{"compound": "InGaZnO4 in the amorphous phase", "system": "In atom (bonded to 5 O; to 6 O without the defect; 2.43 Å from the defect) at an O vacancy (charge +2; the missing O was bonded to 2 In and 2 Zn; nearest metals Zn at 2.2 Å, In at 2.4 Å, In at 2.4 Å, Ga at 3.0 Å and Zn at 3.5 Å)", "method": "r2SCAN meta-GGA", "remark": "not checked against measurements; a learned potential made the glass; includes a lasting rearrangement of the glass; without the cell's charged background, about 0.2 eV higher per unit of positive charge; with the core hole its sign may differ", "initial-state In 1s core-level binding energy shift relative to the In average in the defect-free film [eV]": -0.01, "initial-state In 1s core-level shift (CLS) from the same atom's binding energy in the pristine structure [eV]": 0.27}